Simulation summary

| Formula | Symmetry | Method | Remark | Result |
|---|---|---|---|---|
| O1 Pd1 Ti3 | Cmcm | r²SCAN | - | ΔH_f -1.4 eV per atom |
| Ga5 La1 Ru1 | P4/mmm | r²SCAN | metallic, and in good metals electrons carry most of the heat | Wiedemann–Franz estimate of κ_e at room temperature 26 W m⁻¹ K⁻¹; K/μ 1.61; longitudinal sound velocity 4.73 km/s; v_t 2.76 km/s; average sound velocity 3.06 km/s; Θ_D 338 K; κ_L,min 0.79 W m⁻¹ K⁻¹ |
| Au12 Mg3 V1 | P4/mmm | r²SCAN | - | magnetic moment 0.0 μ_B/atom |
| Ni2 Te3 Y1 | P2_1/m | r²SCAN | - | avg. Bader vol. (Y) 16.4 Å³; avg. Bader vol. (Ni) 14.7 Å³; avg. Bader vol. (Te) 34.5 Å³ |
| BaLa8CoSi6O26 | P1 | r2SCAN+U | - | shortest Si–O distance 1.62 angstrom; shortest Co–O distance 2.20 angstrom; shortest La–O distance 2.30 angstrom; shortest Ba–O distance 2.59 angstrom |
| As2 Mn1 S4 | C2/m | r2SCAN+rVV10 | - | elastic stiffness constant C11 55.5 GPa; elastic stiffness constant C12 36.5 GPa; elastic stiffness constant C13 7.4 GPa; elastic stiffness constant C22 110 GPa; elastic stiffness constant C23 14.9 GPa; elastic stiffness constant C33 31.0 GPa |
| Ag1 Sn3 Sr3 | C2/m | r²SCAN | metallic, and in good metals electrons carry most of the heat | K/μ 1.46; longitudinal sound velocity 3.71 km/s; v_t 2.22 km/s; average sound velocity 2.46 km/s; Θ_D 231 K; κ_L,min 0.45 W m⁻¹ K⁻¹ |
| CuZnP2O7 | P21/c | r²SCAN | - | hole mass 19° off the bc-plane normal 7.9 mₑ; hole effective mass at 19° from the c axis 17 mₑ; effective mass of holes in the b direction 30 mₑ |